BeCu$_2$GeTe$_4$ in I$\bar{4}$ by r²SCAN+D3(BJ) -> volume 25 Å³ per atom
InAlPAs in Pmm2, [001] axis strained uniaxially by -1.5% by PET-MAD-S 1.6 (machine-learned potential) -> volume 24 Å³ per atom
InAl2P3 in P3m1, at 2 GPa by GFN1-xTB (tight binding) -> volume 22 Å³ per atom
InAu2ZnAl in P3m1 by LAK -> volume 21 Å³ per atom